[rev-vdW-DF2] ZrMnCoPb (No. 216) (remark: not the ground state; doubtful: the cells may be in different spin or electronic states, so their differences needn't come from the stated change): theoretical band gap = 0.00 eV
[DFT-PBEsol] TaPd5 (No. 12): theoretical band gap = 0.00 eV
[PBEsol+DMFT] Ti2ON (No. 123): theoretical band gap = 0.00 eV
[DFT-HSE06] SrY2Se2S2 (No. 10), 1/1 superlattice: theoretical band gap = 2.44 eV
[LAK] ScTlCu2O4 (P-3m1), 1 + 1 superlattice: theoretical band gap = 0.00 eV
[DFT-HSE06] CuAgO3 (P2), 2 + 2 superlattice (remark: doubtful: differences from other cells or methods may come from unequal k-meshes, smearings or other settings): theoretical band gap = 1.40 eV
[LDA (VWN)] MgIr2Sn2 (No. 59): theoretical band gap = 0.00 eV
[DFT-r2SCAN] Ag2CuNiIn4 (No. 187), 2/2 superlattice: theoretical band gap = 0.00 eV